Simulation summary

## Cu, substitutional Co dopant, 3.7% Co substitution
DFT (r2SCAN) results
lattice parameter a: 3.583 Å
⟨d⟩ from the doped site to its 12 NNs: 2.534 Å
per-atom volume change ΔV/V_0: 0.246 %

## tetragonal zircon BiVO4 (space group I41/amd), Er dopant on a Bi site, 1/6 substitution
DFT (PBEsol) results
lattice parameter a: 7.269 Å
cell parameter along the c axis: 6.372 Å
⟨d⟩ from the doped site to its 8 NNs: 2.372 Å
per-atom volume change ΔV/V_0: -1.463 %